DFT results

We ran DFT-LDA on Ga7As4Sb3 in Cm and found that its calculated energy of the lowest unoccupied state relative to the highest occupied state is 0.000 eV.

When the point defect V_{Ge} (q = 0) (site 3 of 4) in SnGe₆Si in Amm2 (32-atom host supercell) is calculated with r²SCAN, the calculated energy of the lowest unoccupied state relative to the highest occupied state is 0.000 eV.

When a neutral Sb vacancy (site 2 of 4) in In6AlSb7 in I-4m2 (28-atom cell) is calculated with mBEEF, the calculated energy of the lowest unoccupied state relative to the highest occupied state is 0.000 eV.

When Si substituting for Bi (site 2 of 3) in nevskite (BiSe) in P-3m1 (16.7% Si) is calculated with vdW-DF-C09, the calculated energy of the lowest unoccupied state relative to the highest occupied state is 0.000 eV.

When Ge substituting for Sb in ScTl2SbTe4 in P2/m (1 in 4) is calculated with GGA-PBEsol, the calculated energy of the lowest unoccupied state relative to the highest occupied state is 0.000 eV.

When the point defect Re_{Zn} in ZnTe (zinc telluride) in P6₄22 (sublattice concentration 1/12) is calculated with BEEF-vdW, the calculated energy of the lowest unoccupied state relative to the highest occupied state is 0.000 eV.

When a neutral Ge vacancy in HfNiGe in F-43m (24-atom cell) is calculated with DFT-LDA, the calculated energy of the lowest unoccupied state relative to the highest occupied state is 0.000 eV.

We ran r2SCAN+rVV10 on W substituting for Sb (site 2 of 2) in GeSb2Te4 in R3m (1 in 8) and found that its calculated energy of the lowest unoccupied state relative to the highest occupied state is 0.168 eV.

We ran HISS on the point defect V_{Br} (q = 0) in Cs₂PoBr₆ in Fm3̄m (36-atom host supercell) and found that its calculated energy of the lowest unoccupied state relative to the highest occupied state is 1.740 eV, its total spin moment per cell is 1 μB and its maximum local spin moment is 0.381 μB.

When the point defect Au_{Cd} (site 2 of 2) in Cd₂InAl₃O₈ (cadmium indium aluminum oxide) in Cm (sublattice concentration 1/4) is calculated with TASK, the calculated energy of the lowest unoccupied state relative to the highest occupied state is 0.924 eV.

When P substituting for O (site 2 of 2) in fergusonite LaNbO4 in C2/c (1 in 16) is calculated with HSE, the calculated energy of the lowest unoccupied state relative to the highest occupied state is 1.578 eV, the total spin moment per cell is 1 μB and the maximum local spin moment is 0.411 μB.

When SnGe₁₁Si₄ in P1 is calculated with vdW-DF-cx, the calculated energy of the lowest unoccupied state relative to the highest occupied state is 0.070 eV.